First-principles data

GdCu2Si2 (I4/mmm) by r²SCAN -> shear modulus 80 GPa, Young's modulus 198 GPa